hybrid DFT (HSE06) gives Zn2CdS3 (I-4m2) (+3% biaxial (001) strain at constant perpendicular cell length) a calculated smallest direct gap of 2.591 eV.